Simulation summary

SrBi2SnO6 (R3), at 4 GPa by r2SCAN -> frequency of the lowest Γ-point optical mode (negative values denote imaginary frequencies) 80.52 1/cm, one-third of the trace of the high-frequency dielectric tensor 5.212, long-wavelength refractive index n∞ averaged over polarisation directions 2.283, Δn (ne − no) -0.087
ε-TaN (P-62m), +1.6% (0001) biaxial strain by r2SCAN (remark: without LO-TO splitting) -> highest phonon wavenumber at q = 0 (without LO–TO splitting) 655 1/cm
TlCuO2 (R-3m) by LDA -> density of electronic states g(E) within roughly 0.2 eV on either side of the Fermi level 0.623 states/eV per atom, mean magnitude of the group velocity on the Fermi surface 1.534 10⁵ m/s
KAgTe (P4/nmm) by BEEF-vdW -> average electron effective mass 0.15 m₀